Calculated properties

- amorphous Si3N4 with 4.3 NH2 and 4.3 NH per nm², reaction Mo(CO)6 → Mo(CO)5* + CO at a full inhibitor layer of octylphosphonic acid (bound by OctPO3H2 + NH2* → PC8H18O3* + NH3; 4.3 per nm²), less one molecule per cell,, 1.16 nm² cell: ωB97M-V//r2SCAN+rVV10 (remark: not checked against measurements; a structure isn't fully relaxed; from a constrained structure, not a true saddle; its edge-sharing tetrahedra may be unusually reactive; one patch of a glass that a learned potential made; the reference layer relaxed to a lower form; the slab has a lower form) ETS relative to the separated reactants 5.46 eV, Ea from the adsorbed state 6.00 eV, shift of the transition-state energy by the inhibitor, inhibited less uninhibited surface, each at its best site 4.89 eV
- clean Ru(0001) surface, reaction [C3H4F3S]* + Hf(NMe2)4 → NMe2* + [C3H4F3S]Hf(NMe2)3 (Hf(NMe2)4 = tetrakis(dimethylamido)hafnium) at a full inhibitor layer of CF3C2H4SH (bound by CF3C2H4SH → C3H4SF3* + ½ H2; 5.7 per nm²), surface cell area 1.57 nm²: optB88-vdW//r2SCAN+rVV10 (remark: not checked against measurements; a surface atom is drawn up, over an unknown barrier; an inhibitor lifts off the surface, over an unknown barrier; from a constrained structure, not a true saddle) ETS relative to the separated reactants 7.21 eV, Ea from the adsorbed state 7.94 eV
- clean W(110) surface, reaction ZrCp(NMe2)3 → Zr(C5H5)(NMe2)2* + NMe2* (ZrCp(NMe2)3 = (cyclopentadienyl)tris(dimethylamido)zirconium) at a full inhibitor layer of butanethiol (bound by BuSH → C4H9S* + ½ H2; 6.1 per nm²), less one molecule per cell,, supercell area 1.48 nm², p_gas = 10 Pa: transition-state theory on rev-vdW-DF2//r2SCAN+rVV10 (remark: not checked against measurements; a surface atom is drawn up, over an unknown barrier; from a constrained structure, not a true saddle; the reference layer relaxed to a lower form; with estimated vibrations) log10 of the rate constant from the adsorbed state in s⁻¹ at 250 °C -55.0
- non-crystalline SiO2 with 4.1 surface OH groups per square nanometer, reaction O-[C3H9Si]* + Ru(EtCp)(NC4H4) → O-Ru(NC4H4)* + [C3H9Si]EtCp (Ru(EtCp)(NC4H4) = (ethylcyclopentadienyl)(pyrrolyl)ruthenium) at a full inhibitor layer of (dimethylamino)trimethylsilane (bound by SiMe3(NMe2) + H* → SiC3H9* + C2H7N; 2.8 per nm²), surface cell area 1.45 nm²: rev-vdW-DF2//r2SCAN+rVV10 (remark: not checked against measurements; from a constrained structure, not a true saddle; one patch of a glass that a learned potential made; the slab has a lower form) ETS relative to the separated reactants 4.00 eV, Ea from the adsorbed state 4.54 eV